Computed values

r2SCAN with HSE06 band edges gives Ce_Zn in ZnO (remark: less sure for a partly filled d or f shell; the host's gap may be too narrow; not checked against measurements) a transition level ε(+/2+) measured from the VBM of 1.66 eV and a transition level ε(+/2+) measured down from the CBM of 0.88 eV.

r2SCAN gives borosilicate glass (4 B : 15 Si) with a single Cu interstitial (q = +2 e, Fermi level in mid-gap, arithmetic mean over the global-minimum sites of the cells) (remark: not checked against measurements; the glass is a bond-switching model) a solution energy with bulk copper as the reference state of 5.26 eV and a formation energy with μ_Cu set to the energy of an isolated Cu atom of 1.36 eV.

PBEsol gives the C54 TiSi2(001) / 4 atomic planes of bcc Ta(110) / C54 TiSi2(001) junction (bottom to top, 4:10:4 surface-cell matching, strain up to 1.2%, close-packed rows rotated by 4° then 4° from one crystal to the next, a < b < c) (remark: the same calculation in r2SCAN missed its lab check; an idealized interface) a work of adhesion per unit area between tantalum and the upper TiSi₂ crystal of 4.37 J m⁻².

ωB97X-D3(BJ) predicts that gaseous Ni(C2H4)(CO)3⁻ (doublet, in loosely held pieces, anion of: tricarbonyl(ethylene)nickel) has a closest Ni-C distance of 1.772 Å.

HSE06 predicts that Zn_Ga–Zn_Ga in InGaZnO₄ [P2/m] (Ga and Zn ordered in rows, charge +1, spin 3/2, about Cs symmetry, nucleus: O with 1 Ga at 1.92 Å and 2 Zn at 2.04 to 2.07 Å, 3.48 Å from the atom with the most spin, mean of 2 alike) has an integrated p spin density inside the atomic PAW sphere of 0.614 electrons.

ωB97M-V/SMD//B3LYP-D4 predicts that the first transition state in the aqueous cleavage of the Si-O bond of SiF3-OSiF3 (a cluster model of SiO2) by acid hydrolysis with H3O⁺ (3 further explicit waters, etchant at 1 mol/L, associative path; at this point: Si-O forms and H transfer) (remark: the vibrations don't confirm a saddle) has a WBI of the Si–O bond to the leaving group of 0.69, a charge of the central Si in Knizia's intrinsic atomic orbital scheme of 2.12 e, an intrinsic atomic orbital (IAO) charge of the departing oxygen of -1.02 e and a Wiberg bond order of the Si–O bond being formed of 0.18.

r2SCAN gives ordered B-for-Ge substitution (1 per 16 Ge sites) in Ge [Fd3̄m] (F4̄3m Ge₁₅B cell, zero net charge, [111] tensile loading, transverse and shear stresses relaxed) an E_strain at tensile strain ε = 1% of 1.0 meV atom⁻¹, an E_strain at tensile strain ε = 2.5% of 6.1 meV atom⁻¹, an E_strain at tensile strain ε = 5% of 23.4 meV atom⁻¹, an E_strain at tensile strain ε = 7.5% of 50.8 meV atom⁻¹, an E_strain at tensile strain ε = 10% of 86.8 meV atom⁻¹ and an E_strain at tensile strain ε = 12.5% of 129.2 meV atom⁻¹.

LDA gives wurtzite AlN with B on 8.33% of the cation sites, with the dopants filling adjacent basal planes in turn (stress-free, Al44B4N48 cell) (remark: the same calculation in r2SCAN+rVV10 missed its lab check) a high-frequency dielectric constant perpendicular to the c axis of 4.55 and an out-of-plane optical dielectric constant (parallel to c) of 4.73.